We ran r2SCAN on intermetallic La2PtPd (R-3m) and found that its density of states N(E) averaged over approximately EF ± 0.2 eV is 0.520 states/eV per atom and its Fermi velocity averaged over the Fermi surface is 5.019 10⁵ m/s.
When intermetallic Ti2FeAl3(10-10) (P63/mmc) (4.4 Å thick film) is calculated with r2SCAN, the density of states N(E) averaged over approximately EF ± 0.2 eV is 0.757 states/eV per atom, the spin polarization P close to the Fermi level is 7.93 % and the maximum site-projected spin moment is 1.980 μB.
When a neutral Mg vacancy (11-fold site) in SrMg6Zn4 (P-6m2) (33-atom cell, from the pure elements) is calculated with optB88-vdW (remark: doubtful: it includes the strain energy of another functional's geometry), the formation energy is 1.34 eV.
We ran r2SCAN on CoPS(010) (Pmn21) (17.5 Å thick film) and found that its average nearest-neighbour interatomic distance is 2.168 angstrom, its z_max − z_min of the slab's atomic positions is 17.27 angstrom and its shortest interatomic distance d_min is 2.096 angstrom.
We ran HSE06 on Vac_{Te}[0] (next to 3 In) in a sheet of InSbSeTe2 (supercell of 35 atoms) and found that its calculated widest gap in the density of states around EF is 0.962 eV and its calculated gap between the highest occupied and lowest unoccupied levels is 0.173 eV.
When Mg4Ni5Sn6 (Cm) is calculated with r2SCAN+rVV10, the density of states N(E) averaged over approximately EF ± 0.4 eV is 0.449 states/eV per atom.
We ran r2SCAN on the (100) face of uranium iridium silicide (UIrSi3) (I4mm) (8.2 Å thick film) and found that its work function Φ is 4.19 eV.
When Cu_{Pd} in intermetallic Pt5Pd3 (R-3m) (site fraction 1/12) is calculated with PBEsol, the substitution energy is -0.32 eV.
We ran PBEsol+D3(BJ) on the (100) surface of Na2InGaSe4 (I-4) (16.8 Å film) and found that its calculated energy gap is 1.40 eV.
We ran r2SCAN on N_{O} (site 2 of 4) in iridium bismuth oxide (IrBi3O7) (Cmcm) (site fraction 1/28) and found that its substitution energy is 2.07 eV.
We ran r2SCAN on Ga3In5Se7Te (Pm) (remark: doubtful: it includes the strain energy of another functional's geometry) and found that its heat of formation is -0.62 eV/atom.
We ran r2SCAN on O substituting for N (next to 1 Cr, 1 Ti and 4 W) in TiWCr2N2 (P4mm) (1 in 8) and found that its cell parameter a is 2.946 angstrom, its lattice parameter c is 7.208 angstrom, its doped-site bond distance d_avg, averaged over the 6 nearest neighbours is 2.153 angstrom and its change in average atomic volume is 0.276 %.
We ran PBEsol on intermetallic PdAu2Sn3 (R-3c) and found that its heat of formation is -0.33 eV/atom.
We ran r2SCAN on intermetallic MgYCu2(110) (Fm-3m) (7.0 Å thick film) (remark: doubtful) and found that its density of states N(E) averaged over approximately EF ± 0.2 eV is 0.586 states/eV per atom.
We ran r2SCAN+D3(BJ) on InGa5TeS5 (Cm) and found that its heat of formation is -0.71 eV/atom.
We ran HSEsol on the (110) surface of TiV2 (I4/mmm) (8.6 Å film) (remark: doubtful: it includes the strain energy of another functional's geometry) and found that its surface energy is 2.54 J/m^2.
We ran PBEsol on a neutral Ni vacancy (site 1 of 3) in ScNi7 (P-6m2) (24-atom cell) and found that its average outward movement of the atoms coordinating the defect site is -0.013 angstrom and its largest host-atom relaxation distance is 0.028 angstrom.
When Pt_{i}[0] in platinum silver telluride (Pt2AgTe3) (P-3m1) (36-atom supercell, referenced to the pure elements) is calculated with PET-MAD-S 1.6 (machine-learned potential), the formation energy is 0.75 eV.
When the (110) surface of TaMo (I4/mmm) (4.8 Å film) is calculated with HSE06 (remark: doubtful: it includes the strain energy of another functional's geometry), the surface energy is 3.38 J/m^2.
When Nb_{Ta} in hexagonal B2Ta (site fraction 1/8) is calculated with r2SCAN, the density of states N(E) averaged over approximately EF ± 0.4 eV is 0.300 states/eV per atom.
We ran r2SCAN on Vac_{Ta}[0] (site 3 of 3) in zirconium tantalum carbide (Zr3Ta5C8) (C2/m) (48-atom supercell, referenced to the pure elements) and found that its formation energy is 7.18 eV.
When Vac_{Zn}[0] in intermetallic Pt9Zn2Sn (P4/mmm) (supercell of 24 atoms) is calculated with r2SCAN, the density of states N(E) averaged over approximately EF ± 0.4 eV is 0.712 states/eV per atom.
When Sc5AgS8 (F-43m) is calculated with HSE06, the cell parameter a is 10.74 angstrom, the density is 3.160 g/cm^3, the average nearest-neighbour interatomic distance is 2.501 angstrom and the average distance between S and its 4 nearest neighbours is 2.567 angstrom.
We ran PBEsol on Vac_{Ca}[0] in calcium chromium fluoride (CaCrF6) (R-3) (32-atom supercell, referenced to the pure elements) and found that its formation energy is 9.46 eV.
We ran PBEsol on a (11-20) film of HgZnS2 (about 8 Å thick (on the ordered crystal's own axes), with Te for the outermost S) and found that its valence band maximum below the vacuum level is 5.43 eV.
When Ag2BrCl3 (Pm) is calculated with LDA, the density of states N(E) averaged over approximately EF ± 0.2 eV is 0.752 states/eV per atom.
We ran r2SCAN+rVV10 on Ge_{Sb} in BO3SbSr3 (P63/mmc) (site fraction 1/6) and found that its substitution energy is 2.55 eV.
We ran PBEsol+DMFT on the (101) surface of eta-Mn3N2 (I4/mmm) (10.9 Å film) (remark: not the ground state) and found that its calculated energy gap is 0.00 eV.
We ran r2SCAN on Cu substituting for Zn in Zn2AlNO2 (Cmc21) (1 in 12) and found that its cell parameter a is 9.445 angstrom, its cell length b is 5.533 angstrom, its lattice parameter c is 5.173 angstrom, its doped-site bond distance d_avg, averaged over the 4 nearest neighbours is 2.019 angstrom and its change in average atomic volume is -0.062 %.
We ran BEEF-vdW on intermetallic Sc5Ir4Pd(110) (P4/mmm) (6.7 Å thick film) and found that its work function Φ is 4.27 eV.
We ran r2SCAN-L on the (11-20) face of niobium cobalt germanide (NbCoGe) (P63mc) (8.0 Å thick film) and found that its calculated energy gap is 0.00 eV.
We ran PBEsol0 on magnesium cadmium sulfide (MgCd3S4) (P-43m) and found that its θD from elastic constants is 246.7 K.